Simulation summary

compound  symmetry  system  theory  result
Be4La2YScO10  P1  -2% uniaxial strain along [001]  PBEsol  maximum first-shell bond length around oxygen 1.690 Å; average strain perpendicular to the loading direction 0.363 %
orthorhombic ordered Mg0.875Zn0.125O  Cmmm, No. 65  uniaxial strain ε = -0.75% along [100]  LDA  maximum first-shell bond length around oxygen 2.106 Å; average strain perpendicular to the loading direction 0.153 %
orthorhombic NbGaO4  Cmmm, No. 65  +1% equibiaxial strain in (001)  PBE  maximum first-shell bond length around oxygen 2.129 Å; strain perpendicular to the (001) plane -0.483 %
orthorhombic-II HfO2  -  -  r2SCAN  maximum first-shell bond length around oxygen 2.266 Å
orthorhombic MoNb3O8  C222, No. 21  uniaxial strain ε = +1.5% along [001]  PBEsol  maximum first-shell bond length around oxygen 2.171 Å; average strain perpendicular to the loading direction -0.532 %
orthorhombic MoW2O9  Cmmm, No. 65  +1.2% equibiaxial strain in (001)  PBE  maximum first-shell bond length around oxygen 1.939 Å; strain perpendicular to the (001) plane -0.140 %
monoclinic HfTi2O5  Cm, No. 8  +1.2% equibiaxial strain in (001)  PBEsol  maximum first-shell bond length around oxygen 2.229 Å; strain perpendicular to the (001) plane -0.903 %
Nb2O5  Pmmn  -2% biaxial strain in the (010) plane  PBEsol  maximum first-shell bond length around oxygen 2.229 Å; strain perpendicular to the (010) plane 1.767 %
CaIrO3  Cmcm  at 8 GPa  PBE  maximum first-shell bond length around oxygen 2.044 Å; change in cell volume -4.499 %
orthorhombic Ti2Sr2O3Se3  Cmmm, No. 65  under 3 GPa pressure  PBE  maximum first-shell bond length around oxygen 1.941 Å; change in cell volume -3.122 %
BaCu3O4  Cmmm  +3% biaxial strain in the (001) plane  LDA  maximum first-shell bond length around oxygen 1.992 Å; strain perpendicular to the (001) plane -3.513 %
orthorhombic VLi3O4  Pnma, No. 62  uniaxial strain ε = +1.5% along [001]  r2SCAN  maximum first-shell bond length around oxygen 1.948 Å; average strain perpendicular to the loading direction -0.381 %
monoclinic CsH2PO4  P2_1/m, No. 11  -1.5% equibiaxial strain in (001)  PBE  maximum first-shell bond length around oxygen 1.516 Å; strain perpendicular to the (001) plane 1.341 %
monoclinic NiPtO4  C2/m, No. 12  -3% equibiaxial strain in (100)  PBE+D3(BJ)  maximum first-shell bond length around oxygen 2.007 Å; strain perpendicular to the (100) plane 2.758 %
orthorhombic Ti2HfPb3O9  Cmmm, No. 65  under 2 GPa pressure  r2SCAN  maximum first-shell bond length around oxygen 2.066 Å; change in cell volume -1.091 %
InAg7O4  C2/m  +2.25% biaxial strain in the (001) plane  PBEsol  maximum first-shell bond length around oxygen 2.285 Å; strain perpendicular to the (001) plane -4.006 %